DFT results

Crystal; System; Method; Remark; QCC C_Q for In-115 [MHz]
In-Zn-O in the amorphous phase (In:Zn at. ratio 1:1); "In atom (bonded to 5 O; 2.16 Å from the defect) at an O vacancy (charge 0; the missing O was bonded to 4 In; nearest metals In at 1.7 Å, In at 2.2 Å, In at 2.3 Å, In at 2.6 Å and Zn at 3.1 Å)"; HSE06 on r²SCAN geometries; "such values missed their lab check, which had only other elements; a learned potential made the glass; includes a lasting rearrangement of the glass; the sign means little, as η is near 1"; -130